Simulation summary

Within r2SCAN, orthorhombic lutetium rhodium germanide LuRhGe [Pnma] is found to have an enthalpy of formation of -1.0 eV per atom. Within r2SCAN, tetragonal lanthanum nickel antimonide LaNiSb₂ [I4/mmm] is found to have an enthalpy of formation of -0.8 eV per atom. Within r2SCAN, monoclinic Nb₂Se₂S [P2₁/m] is found to have an enthalpy of formation of -1.1 eV per atom. cubic strontium magnesium rhodium oxide Sr₄MgRh₃O₁₂ [Im3̄m] was studied in r2SCAN, where its stiffness coefficient c11 equals 244 GPa, its stiffness coefficient c12 equals 106 GPa and its stiffness coefficient c44 equals 79.0 GPa.